Simulation summary

| formula | system | method | mean Cr-N bond length [Å] | mean Cr-C bond length [Å] | shortest intermolecular C-H contact [Å] | shortest intermolecular H-H contact [Å] | shortest intermolecular C-C contact [Å] |
|---|---|---|---|---|---|---|---|
| solid Cr(C12H20N)2 (C12H20N has SMILES CC(C)(C)c1ccc(C(C)(C)C)[n-]1) | molecular crystal, sp. gr. P-421c, Z(primitive) = 4 | rev-vdW-DF2 | 2.185 | 2.136 | 2.74 | 2.21 | 3.53 |